DFT results

Within r2SCAN meta-GGA, the Br(Se) defect (site 2 of 4) in Cd3SSe2 (space group Cm, #8) (Br doping level: 12.5%) is found to have a unit-cell edge length a of 15.96 Å, a unit-cell edge length b of 4.304 Å, a c-axis length of 10.29 Å, a ⟨d_NN⟩ (dopant site, 4-fold coordination) of 2.886 Å and a relative change in volume per atom of 2.611 %.
Within GGA-PBEsol, Ni3O4Zn (space group R-3m, #166) is found to have a unit-cell edge length a of 5.887 Å and a c-axis length of 7.179 Å.